Simulation summary

* tetragonal ordered W<sub>0.5</sub>Mo<sub>0.5</sub>O<sub>3</sub> (No. 85): PBEsol (remark: doubtful) electron effective mass m* 0.24 m0
* hexagonal In<sub>2</sub>GaAlO<sub>6</sub> (indium gallium aluminum oxide) (No. 187): PBEsol electron effective mass m* 0.23 m0
* Y3In2Al2GaN8 (Cm): LDA electron effective mass m* 0.48 m0
* tetragonal Os-Ga compound OsGa<sub>3</sub> (No. 136): PBEsol electron effective mass m* 0.57 m0